Computed values

InGaZnO<sub>4</sub> in the amorphous state, Zn atom (bonded to 4 O; 3.81 Å from the defect) at an O vacancy (charge 0; the missing O was bonded to 1 In, 1 Ga and 1 Zn; nearest metals In at 1.6 Å, Ga at 1.7 Å, Zn at 2.2 Å, Zn at 3.0 Å and Ga at 3.6 Å) by HSE06 on r2SCAN geometries (remark: such values missed their lab check; a learned potential made the glass) → ⁶⁷Zn C_Q 19.6 MHz
a-In–Ga–Zn–O with cation ratio In:Ga:Zn = 2:1:2, Zn atom (neighbours O at 1.98, 2.02 and 2.08 Å; H at 1.59 Å; nearest metal Ga at 2.78 Å; 1.59 Å from the defect) at an O vacancy holding two H (charge 0; as two H on metals; the missing O was bonded to 2 In, 1 Ga and 1 Zn; nearest metals Zn at 1.9 Å, In at 2.2 Å, Ga at 2.3 Å, In at 2.6 Å and Zn at 3.1 Å) by HSE06 on r2SCAN geometries (remark: such values missed their lab check; a learned potential made the glass; includes a lasting rearrangement of the glass) → ⁶⁷Zn C_Q 31.1 MHz, quadrupolar asymmetry 0.52
a-In–Ga–Zn–O with cation ratio In:Ga:Zn = 2:1:1, Zn atom (bonded to 4 O; to 5 O without the defect; 3.49 Å from the defect) at interstitial H (charge -1; as H on metal; nearest metals Zn at 1.6 Å, In at 2.1 Å, Ga at 2.7 Å, Zn at 2.8 Å and In at 3.2 Å) by LAK on r2SCAN geometries (remark: such values missed their lab check; a learned potential made the glass; usually not the lowest form at this charge) → ⁶⁷Zn C_Q -19.4 MHz
a-In–Ga–Zn–O with cation ratio In:Ga:Zn = 2:2:1, Zn atom (bonded to 4 O; 2.60 Å from the defect) at interstitial H (charge +1; as a hydroxyl; nearest metals Ga at 2.5 Å, Zn at 2.6 Å, In at 2.8 Å, In at 2.8 Å and In at 3.0 Å) by DFT-r2SCAN (remark: such values missed their lab check; a learned potential made the glass) → ⁶⁷Zn C_Q -19.2 MHz, quadrupolar asymmetry 0.38
amorphous In-Ga-Zn oxide (In:Ga:Zn = 1:1:2), Zn atom (bonded to 5 O at 1.92 to 2.33 Å), defect-free, quenched sample 3 by LAK on r2SCAN geometries (remark: such values missed their lab check; a learned potential made the glass) → ⁶⁷Zn C_Q -37.0 MHz
amorphous indium zinc oxide with an atomic In:Zn ratio of 2:1, Zn atom (bonded to 4 O at 1.95 to 2.01 Å), quenched structure 1, no defects by LAK on r2SCAN geometries (remark: such values missed their lab check; a learned potential made the glass) → ⁶⁷Zn C_Q 14.2 MHz
amorphous In-Ga-Zn oxide (In:Ga:Zn = 1:2:1), Zn atom (bonded to 4 O at 1.88 to 2.09 Å), defect-free, quenched sample 2 by r2SCAN with semicore states (remark: such values missed their lab check; a learned potential made the glass) → ⁶⁷Zn C_Q 24.5 MHz
amorphous In-Ga-Zn oxide (In:Ga:Zn = 1:1:4), Zn atom (bonded to 4 O at 1.87 to 2.13 Å) (the higher in coupling of 2 such), defect-free, quenched sample 2 by LAK on r2SCAN geometries (remark: such values missed their lab check; a learned potential made the glass; the sign means little, as η is near 1) → ⁶⁷Zn C_Q 28.9 MHz
amorphous Ga-Zn oxide (Ga:Zn = 1:2), Zn atom (bonded to 4 O; 3.47 Å from the defect) at an O vacancy holding one H (charge -1; as H on metal; the missing O was bonded to 2 Ga and 1 Zn; nearest metals Zn at 1.6 Å, Ga at 1.8 Å, Zn at 3.0 Å, Ga at 3.2 Å and Zn at 3.3 Å) by HSE06 on r2SCAN geometries (remark: such values missed their lab check; a learned potential made the glass; metals trap two of the electrons, and in HSE06 such forms are almost never as stable as charge +1) → ⁶⁷Zn C_Q 14.3 MHz
a-In–Ga–Zn–O with cation ratio In:Ga:Zn = 5:1:6, Zn atom (bonded to 4 O; to 5 O without the defect; 2.03 Å from the defect) at an O vacancy (charge +2; the missing O was bonded to 1 In, 1 Ga and 2 Zn; nearest metals Zn at 2.0 Å, Ga at 2.1 Å, In at 2.3 Å, Zn at 2.8 Å and Zn at 3.0 Å) by HSE06 on r2SCAN geometries (remark: such values missed their lab check; a learned potential made the glass) → ⁶⁷Zn C_Q 18.3 MHz
a-In–Ga–Zn–O with cation ratio In:Ga:Zn = 1:3:6, Zn atom (bonded to 4 O; 3.39 Å from the defect) at an O vacancy (charge 0; the missing O was bonded to 1 Ga and 3 Zn; nearest metals Zn at 1.5 Å, Ga at 1.5 Å, Zn at 2.0 Å, Zn at 2.3 Å and Zn at 3.4 Å) by HSE06 on r2SCAN geometries (remark: such values missed their lab check; a learned potential made the glass) → ⁶⁷Zn C_Q 37.7 MHz
amorphous indium zinc oxide with an atomic In:Zn ratio of 1:3, Zn atom (bonded to 4 O at 1.88 to 2.12 Å), quenched structure 3, no defects by HSE06 on r2SCAN geometries (remark: such values missed their lab check; a learned potential made the glass) → ⁶⁷Zn C_Q 35.6 MHz
amorphous gallium zinc oxide with an atomic Ga:Zn ratio of 2:1, Zn atom (bonded to 4 O; 3.80 Å from the defect) at an O vacancy (charge 0; the missing O was bonded to 3 Ga; nearest metals Ga at 1.4 Å, Ga at 1.6 Å, Ga at 2.3 Å, Zn at 3.2 Å and Ga at 3.3 Å) by HSE06 on r2SCAN geometries (remark: such values missed their lab check; a learned potential made the glass) → ⁶⁷Zn C_Q 31.7 MHz
amorphous gallium zinc oxide with an atomic Ga:Zn ratio of 1:5, Zn atom (bonded to 4 O at 1.95 to 2.08 Å), quenched structure 2, no defects by LAK on r2SCAN geometries (remark: such values missed their lab check; a learned potential made the glass) → ⁶⁷Zn C_Q 21.6 MHz
a-In–Ga–Zn–O with cation ratio In:Ga:Zn = 2:1:3, Zn atom (bonded to 3 O and 1 H; to 4 O without the defect; 1.81 Å from the defect) at an O vacancy holding one H (charge -1; as H on metal; the missing O was bonded to 1 In, 1 Ga and 2 Zn; nearest metals In at 1.9 Å, Ga at 1.9 Å, Zn at 2.4 Å, Zn at 2.4 Å and Zn at 3.4 Å) by HSE06 on r2SCAN geometries (remark: such values missed their lab check; a learned potential made the glass; it may ionize in a larger cell; metals trap two of the electrons, and in HSE06 such forms are almost never as stable as charge +1) → ⁶⁷Zn C_Q 37.5 MHz
a-In–Ga–Zn–O with cation ratio In:Ga:Zn = 1:3:2, Zn atom (bonded to 4 O; 3.51 Å from the defect) at interstitial H (charge -1; as H on metal; nearest metals Ga at 1.5 Å, Zn at 2.5 Å, In at 2.5 Å, Ga at 3.0 Å and Zn at 3.4 Å) by DFT-r2SCAN (remark: such values missed their lab check; a learned potential made the glass; usually not the lowest form at this charge) → ⁶⁷Zn C_Q 23.9 MHz, quadrupolar asymmetry 0.26
amorphous indium zinc oxide with an atomic In:Zn ratio of 1:2, Zn atom (bonded to 4 O at 1.90 to 2.08 Å), quenched structure 2, no defects by LAK on r2SCAN geometries (remark: such values missed their lab check; a learned potential made the glass) → ⁶⁷Zn C_Q 23.9 MHz
a-In–Ga–Zn–O with cation ratio In:Ga:Zn = 4:2:3, Zn atom (bonded to 4 O; to 5 O without the defect; 3.38 Å from the defect) at interstitial H (charge -1; as H on metal; nearest metals In at 1.8 Å, In at 2.0 Å, Ga at 2.8 Å, Zn at 3.3 Å and Zn at 3.4 Å) by HSE06 on r2SCAN geometries (remark: such values missed their lab check; a learned potential made the glass; usually not the lowest form at this charge; includes a lasting rearrangement of the glass) → ⁶⁷Zn C_Q -27.7 MHz
amorphous In-Ga-Zn oxide (In:Ga:Zn = 1:4:1), Zn atom (bonded to 5 O; 3.77 Å from the defect) at interstitial H (charge -1; as H on metal; nearest metals Ga at 1.6 Å, Zn at 2.5 Å, Ga at 2.7 Å, In at 2.9 Å and In at 3.3 Å) by LAK on r2SCAN geometries (remark: such values missed their lab check; a learned potential made the glass; usually not the lowest form at this charge) → ⁶⁷Zn C_Q 24.9 MHz
amorphous indium zinc oxide with an atomic In:Zn ratio of 1:5, Zn atom (bonded to 4 O at 1.93 to 2.13 Å), quenched structure 1, no defects by DFT-r2SCAN (remark: such values missed their lab check; a learned potential made the glass) → ⁶⁷Zn C_Q -20.7 MHz, quadrupolar asymmetry 0.59
amorphous indium zinc oxide with an atomic In:Zn ratio of 1:1, Zn atom (bonded to 5 O; 2.94 Å from the defect) at interstitial H (charge +1; as a hydroxyl; nearest metals Zn at 2.2 Å, Zn at 2.3 Å, In at 2.4 Å, Zn at 2.8 Å and In at 2.9 Å) by DFT-r2SCAN (remark: such values missed their lab check; a learned potential made the glass) → ⁶⁷Zn C_Q -12.9 MHz, quadrupolar asymmetry 0.29